DFT results

formula, system, theory, shortest bond length from Ba to the ligand's phenolic O [Å], longest bond length from Ba to the ligand's phenolic O [Å], r(Ba-OH) [Å], min. Ba–water bond length [Å], largest Ba–Ow bond distance [Å]
[Ba(C6H4O2)(OH)(H2O)6]⁻(aq), "distorted capped square antiprismatic, singlet, ligand bound by 2 phenolic O; ligand, in any protonation state: catecholate", B3LYP-D4/C-PCM with no outer waters, 2.704, 2.863, 2.699, 2.826, 3.031